Crystal  System  Theory  Remark  Desorption energy E_des of the volatile product [eV]
bare α-quartz SiO2(0001) closed by siloxane bridges  etch step (*O)2SiF2 + HF(g) + H2O(g) → (*O)SiF3 + *OH + H2O(g) (HF breaking the Si-O back bond, with H2O as the proton's relay; once the site has reacted with 2 HF), simulation cell of 1.44 nm²  HSE06-D3(BJ)//r²SCAN+rVV10  not checked against measurements; a better way to the gas may need less  0.60